First-principles data

Crystal & Symmetry & Method & Remark & Atomic volume [Å3/atom] \\
\hline
ZrWAg & P4/nmm & DFT-PBEsol & doubtful: the cell's symmetry or starting geometry may have kept it from a lower structure & 18.2 \\